1. the reaction CH3OH* → CH3* + OH* on Ru(10-15) precovered with 1.2 dmpd per nm², 1.69 nm² cell, dmpd: 2,4-dimethylpentadienyl: harmonic transition-state theory on RPBE//rev-vdW-DF2 log₁₀ of the forward rate constant kf (s⁻¹) at 200 °C -1.9, log₁₀ of the forward rate constant kf (s⁻¹) at 300 °C 0.8, log₁₀ of the forward rate constant kf (s⁻¹) at 400 °C 2.8, log10 of the reverse reaction rate per site in s⁻¹ at unit coverages and 300 °C -10.8, log10 γ (reaction probability per gas-phase collision with the surface, no blocking by the layer, 300 °C) -13.0
2. Ti(C6H6)2* splitting into Ti(C6H6)* and C6H6* on the (111) facet of C54-TiSi2, Si-terminated, with 3.9 N(CH3)2 per nm² preadsorbed, A = 1.82 nm²: optB88-vdW//rev-vdW-DF2 (remark: the same calculation in rev-vdW-DF2 missed its lab check on clean surfaces' barriers; the barrier may be too high, as the path starts above the reactants' lowest state; the layer rearranges into a higher form than its reference, and a lower one may exist; the search may have missed a lower arrangement of the layer; DFT didn't follow the whole path) forward activation barrier from the adsorbed reactant 1.90 eV, transition-state level on the energy profile, with the gas-phase reactant as zero 1.18 eV
3. substitutional Te on the Se site of freestanding single-layer Janus WSSe (2H phase): rev-vdW-DF2 most stable charge state for EF at midgap 0.00 e
4. amorphous In-Zn oxide (In:Zn = 1:5), Zn atom (bonded to 3 O and 1 H; to 4 O without the defect; 1.74 Å from the defect) at interstitial H (charge -1; as H on metal; nearest metals Zn at 1.7 Å, Zn at 1.7 Å, Zn at 1.7 Å, Zn at 3.3 Å and Zn at 3.4 Å): r2SCAN (remark: not checked against measurements; a learned potential made the glass; usually not the lowest form at this charge; without the cell's charged background, about 0.2 eV higher per unit of positive charge; with the core hole its sign may differ) ΔEB(Zn 1s, initial state) with respect to the pristine-film Zn average 0.77 eV, initial-state Zn 1s core-level binding energy shift relative to the same atom in the defect-free structure 0.66 eV
5. amorphous Ga-Zn oxide (Ga:Zn = 2:1), O atom (bonded to 3 Ga; 2.92 Å from the defect) at interstitial H (charge -1; as a hydroxyl; nearest metals Ga at 2.5 Å, Ga at 2.7 Å, Ga at 3.1 Å, Ga at 3.3 Å and Ga at 3.3 Å): HSE06 on r²SCAN geometries (remark: such values missed their lab check; a learned potential made the glass; metals trap two of the electrons; includes a lasting rearrangement of the glass) ¹⁷O quadrupolar coupling constant C_Q 5.79 MHz
6. corundum (Al2O3), Mg_Al-Mg_Al, charge -1, spin 1/2, about C1 symmetry, nucleus: O with 4 Al at 1.85 to 1.99 Å, 2.62 Å from the atom with the most spin: HSE06 isotropic hyperfine parameter a for ¹⁷O -1.44 MHz, anisotropic part b of the ¹⁷O hyperfine interaction (A∥ = a_iso + 2b) -4.55 MHz, quadrupolar coupling constant χ of oxygen-17 2.23 MHz, η 0.54, atomic spin population (Voronoi partitioning) 0.023 electrons, atomic p spin population ρp (PAW sphere) 0.021 electrons
7. an N vacancy near the interface of SiO2 on the polar faces of GaN, 3.2 Å into the GaN from interface 2, the N face, (000-1), of GaN against SiO2, at a site bonded to 4 Ga: HISS (remark: one site in one model; the same calculation in HSE06 missed its lab check) effective correlation energy U for defect charge q = 0 -0.13 eV
8. IrSi [Pnma, orthorhombic], Co_Ir, chemical-potential range limited by precipitation of the pure elements or by vacancies forming spontaneously, without other compounds as competing phases: r2SCAN (remark: not checked against measurements) dissolution energy of Co from bulk Co (Ir-rich) 0.58 eV, dissolution energy of Co from bulk Co (Si-rich) -0.89 eV
9. TiAlN2 [I4_1/amd, tetragonal], one S atom captured by the N monovacancy, S surrounded by 3 Al, 3 Ti and 2 N: r2SCAN (remark: not checked against measurements; the small cell strains the interstitial, raising its energy) binding energy Eb between the vacancy and the S interstitial (zero-point vibrations omitted, positive if binding is favourable) 6.42 eV, vacancy trapping energy of interstitial sulfur with zero-point correction (positive when trapping is favorable) 6.42 eV
10. amorphous In-Ga-Zn oxide (In:Ga:Zn = 2:1:3), O atom (bonded to 3 In and 1 Zn; to 2 In and 2 Zn without the defect; 3.10 Å from the defect) at interstitial H (charge -1; as H on metal; nearest metals Zn at 1.7 Å, In at 1.9 Å, Zn at 2.9 Å, Zn at 3.4 Å and Ga at 3.5 Å): HSE06 on r²SCAN geometries (remark: such values missed their lab check; a learned potential made the glass; usually not the lowest form at this charge; includes a lasting rearrangement of the glass) ¹⁷O quadrupolar coupling constant C_Q 2.28 MHz
11. gas-phase dissociative ionization e⁻ + SbCl2(NEtMe) → SbCl(NEtMe)⁺ + Cl + 2 e⁻: r²SCAN-D4//ωB97X-D3(BJ) (remark: not checked against measurements) thermodynamic energy threshold E_thr at 0 K 10.14 eV
12. quartz-type GeO2, Hf_Ge-N_O, charge +1, spin 1, about C1 symmetry, nucleus: O with 1 Ge at 1.73 Å and 1 Hf at 1.92 Å, 2.82 Å from the atom with the most spin: r²SCAN on HSE06 geometries (remark: in a test radical the isotropic part was over 25% off the all-electron value) isotropic hyperfine parameter a for ¹⁷O -5.62 MHz, anisotropic part b of the ¹⁷O hyperfine interaction (A∥ = a_iso + 2b) -2.49 MHz
13. hydroxylated anatase-phase TiO2 (001), terminal OH site density 4.7 per nm², reaction OH* + MeSO3H → O3SMe* + H2O (surface group's replacement), surface supercell of 1.28 nm²: rev-vdW-DF2//r²SCAN+rVV10 (remark: not checked against measurements; a higher saddle may lie on the way; the saddle covers only a later part of the step; the saddle covers only part of the step) barrier for the back reaction of the adsorbed products 0.08 eV
14. Si-I, Au_Si-Bi_Si, charge +1, spin 3/2, about C3v symmetry, nucleus: Si with 4 Si at 2.34 to 2.36 Å, 3.91 Å from the atom with the most spin, mean of 6 alike: HSE06 (remark: the ground state is unsure) atomic spin population (Voronoi partitioning) 0.037 electrons, s-projected spin magnetization within the atom's PAW sphere 0.001 electrons, atomic p spin population ρp (PAW sphere) 0.011 electrons, d-orbital spin population in the atom's PAW sphere 0.004 electrons
15. β-Si3N4 [P6_3/m, hexagonal], Tc_Si, M_tot = 1 μ_B at q = -2, M_tot = 0 μ_B at q = -3, metastable state at q = -3: r2SCAN (remark: one charge is never the lowest (negative U); one charge would lose its carrier to a band; this method missed its lab check) (2-/3-) defect level above the top of the valence band 4.99 eV, (2-/3-) defect level below the bottom of the conduction band 0.00 eV
16. O_i near the m-HfO2(001)/a-SiO2 interface, 5.2 Å from interface 2 on the a-SiO2 side, q = +1: 1 O + 2 Si neighbours, q = -2: 2 Si neighbours: HSE06 (remark: one site in one model; this method missed its lab check) one third of the trace of the 17O hyperfine tensor A, atom with the most spin, charge state -1 -50.9 MHz
17. CuCl on the θ-CuAl2(101) surface terminated by Al and Cu: rev-vdW-DF2 shortest interfacial Cu–Al bond, adsorbate Cu to surface Al 2.42 Å, shortest Cu-Cu bond length at the adsorbate/surface interface 2.51 Å, shortest interfacial Cl–Al bond, adsorbate Cl to surface Al 2.28 Å, d(Cu–Cl) in the adsorbate 2.37 Å
18. Si vacancy (V_Si) near the SiO2/4H-SiC(11-20) interface, 4-fold C-coordinated site in 4H-SiC, 6.8 Å away from interface 1: HSE06 (remark: one site in one model; this method missed its lab check) ε(-2/-3) − E_VBM, a-SiO2 5.24 eV, EC − Et (-2/-3, a-SiO2) 2.23 eV
19. H_i near the HfO2/GaAs(001) interface with Ga termination, 2.5 Å into the GaAs from interface 2, the lower cation-terminated (001) face of GaAs against HfO2, bonded to 1 As at charge +1, bonded to 1 Ga at charge -1: HISS (remark: one site in one model; a metastable level in HSE06; the same calculation in HSE06 missed its lab check) thermodynamic charge-state transition energy (+1/0) from the valence band top of GaAs 1.33 eV
20. adsorbate-free β-phase Ga2O3(010), ordered monolayer of the alcohol C18H38O (R-OH → RO* + H*, R = octadecyl, H* on a surface anion), molecular coverage 2.91 nm⁻², 2 per periodic cell: optB88-vdW on rev-vdW-DF2 geometries (remark: not checked against measurements; the uncoated surface has a lower, rebuilt form) monolayer formation energy per molecule from the uncoated substrate and the vapor (negative values favorable) -4.00 eV
21. hydroxylated bixbyite In2O3(111), with 3.4 bridging OH per nm², surface In atom (bonded to 5 O, and to F of the adsorbate; 1.7 Å below the adsorbate-free surface's top heavy atom) beside reacted HF (split into F (on In) and H (on O)), coverage 0.56 per nm²: HSE06 ΔSCF on r²SCAN+rVV10 geometries (remark: its lab check passed, but had no case like this; its calibration, in a metal, may not carry over; other products may be lower) In 3d5/2 BE (vs. E_vac of the adsorbate-free surface, one-point calibration to experiment) 448.72 eV
22. AlN(0001), with three F for every four top Al atoms, surface Al atom (bonded to 3 N, and to C of the adsorbate; 1.6 Å below the adsorbate-free surface's top heavy atom) beside reacted InMe3 (split into C2H6In (on Al and F) and CH3 (on Al)), coverage 1.00 per nm²: r²SCAN ΔSCF on r²SCAN+rVV10 geometries (remark: its lab check passed, but had no case like this; the slab has an unscreened polarization field; the slab's own field lowers the top's lines by roughly 0.55 eV against the substrate's; its calibration, in a metal, may not carry over; other products may be lower) Al 2p3/2 BE (vs. E_vac of the adsorbate-free surface, one-point calibration to experiment) 79.14 eV
23. diamond(100)-(2×1), with one H on each dimer atom, etch step (*C)2(*CH)CH + H(g) → (*C)(*CH)CH2 + *C• (H• breaking the C-C back bond), 1.01 nm² cell: RPBE//r²SCAN+rVV10 (remark: r2SCAN+rVV10 missed its lab check on barriers; semilocal DFT tends to lower or remove radicals' barriers) Ea from the adsorbed state 1.59 eV, energy of the transition state relative to the isolated reactants 1.67 eV, activation barrier in the reverse direction 0.85 eV, effective barrier, defined as the largest rise from any state to a later state 1.67 eV
24. gaseous Co(acac)(C2H4), name: (acetylacetonato)(ethylene)cobalt: ωB97X-D3(BJ) zero-point energy 4.541 eV
25. Mo3Al [Pm-3n], Cr migration by the vacancy mechanism, on Mo's site, paired with a vacancy of Mo, rich limits set by the pure elements or spontaneous vacancies, ignoring other compounds: r2SCAN (remark: this method missed its lab check; an upper bound; diffusion in real samples may be far faster) diffusion activation energy at the equilibrium vacancy concentration under Mo-rich conditions 6.51 eV, diffusion activation energy at the equilibrium vacancy concentration under Al-rich conditions 6.17 eV
26. bare non-crystalline HfO2, Cl atom (in Cl3Hf; bonded to Hf, and to Hf of the surface) of reacted HfCl4 (split into Cl3Hf (on Hf and O) and Cl (on Hf)), surface concentration Γ = 0.84 nm⁻²: r²SCAN ΔSCF on r²SCAN+rVV10 geometries (remark: not checked against measurements; one small patch, and a learned potential made the glass; other products may be lower) chemical shift ΔEb of the chlorine 2p3/2 binding energy relative to chlorine bonded to hafnium in HfCl4 vapour -1.11 eV, initial-state contribution to the chlorine 2p3/2 chemical shift from chlorine bonded to hafnium in HfCl4 vapour 0.09 eV, final-state contribution to the Cl 2p3/2 core-level shift relative to Cl bonded to Hf in gas-phase HfCl4 -1.20 eV
27. ZrSi2 [Cmcm, orthorhombic], interstitial gallium diffusion, c < a < b setting: PBEsol on r²SCAN geometries (remark: not checked against measurements) energy barrier for migration parallel to [100] 0.97 eV, migration energy in the (010) plane 1.00 eV, upper-bound activation energy for migration in three dimensions 3.74 eV, solution energy at the highest saddle point, relative to bulk Ga 3.79 eV
28. ligand substitution [Mn(C2H7NO)(H2O)4]²⁺ + C2H7NO ⇄ [Mn(C2H7NO)2(H2O)2]²⁺ + 2 H2O in aqueous medium, ligand, in any protonation state: ethanolamine: ωB97M-V/SMD//B3LYP-D4 with no outer waters (remark: this method missed its lab check; the method's mean absolute error on like measurements is 9.3 log units) decadic logarithm of the complexation constant at 25 °C 4.1, ΔG° of reaction at 25 °C -23.5 kJ mol⁻¹
29. Si2H6 adsorbed on Si-terminated tetragonal MoSi2(112) precovered with 3.6 (Cp) per nm², 1.65 nm² cell: rev-vdW-DF2 (remark: the search may have missed a lower arrangement of the layer) max. Si-H bond length (adsorbate) 1.50 Å, Si–Si bond distance in the adsorbate 2.35 Å
30. amorphous SiOCN with 11% H (modelled as Si40O40N18C10H14), reaction Si-O + CH3OH → Si-OCH3 + H-O of one molecule with one Si-O bond, at one 1.63 Å bond picked for a low transition state, with the attacked Si bonded to 4 O, and the leaving O to 2 Si at an angle of 156° to the bond: r²SCAN+rVV10 (remark: the glass is a bond-switching model) ΔZPE of the pre-reaction complex (vs. free molecule + bare glass) 0.05 eV, transition-state ΔZPE with respect to the free molecule and the bare glass -0.03 eV, ZPE(products) − ZPE(free reactant molecule) − ZPE(empty glass) 0.07 eV
31. amorphous GaZnO_x (Ga/Zn = 1/2), O atom (bonded to 1 Ga and 3 Zn; 3.53 Å from the defect) at an O vacancy (charge 0; the missing O was bonded to 1 Ga and 2 Zn; nearest metals Ga at 1.5 Å, Zn at 1.5 Å, Zn at 2.1 Å, Ga at 3.2 Å and Zn at 3.4 Å): r2SCAN (remark: such values missed their lab check; a learned potential made the glass) ¹⁷O quadrupolar coupling constant C_Q 3.43 MHz, quadrupole asymmetry parameter η 0.64
32. pristine (111) facet of Au, ordered monolayer of the alkyne C6H10 (R-C≡CH → RCC* + ½ H2, R = butyl), molecular coverage 5.49 nm⁻², 2 per periodic cell: optB88-vdW on rev-vdW-DF2 geometries (remark: this kind of calculation missed its lab check; such changes were mostly too negative; noisy by about 0.05 eV; without the herringbone reconstruction) work function change upon coating -2.23 eV